Simulation summary

compound	space group	experiment	functional	formation energy per atom [eV atom⁻¹]
Na2CuIr2S5 (sodium copper iridium sulfide)	#160	-	DFT-r2SCAN	-0.65
ilmenite-type sodium niobate	#148	NaNbO3 (rhombic, Pbcm): formation enthalpy = -1325 kJ/mol (298 K)	DFT-HSE06	-2.60
CsSb2F7	#15	-	DFT-PBE	-2.47
BiScCl6	P-6	-	r2SCAN+rVV10	-1.78
LaLu2AcTe6 (lanthanum lutetium actinium telluride)	#38	-	DFT-r2SCAN	-1.74
Lu2ZnO4 (lutetium zinc oxide)	#227	-	DFT-HSE06	-2.93
SrNbMo2Te3 (strontium niobium molybdenum telluride)	#6	-	DFT-r2SCAN	-0.80
Ir2VAl intermetallic	#225	-	DFT-PBE	-0.56
alpha-lead tin fluoride	#129	-	DFT-r2SCAN	-2.49
Na2BO2(OH)	#62	-	DFT-r2SCAN	-2.03
CsYbCl3 (cesium ytterbium chloride)	#74	-	DFT-PBE	-2.24
Li3Ge2Si4N9	#8	-	DFT-r2SCAN	-1.01
potassium pentafluoroantimonate(III)	#63	-	DFT-PBE	-2.62
Na3Co2SbO6	C2/m	-	DFT-r2SCAN	-1.62
B7Se3	#12	-	r2SCAN+rVV10	-0.20
NdRh6TlB2	Fm-3m	-	DFT-r2SCAN	-0.45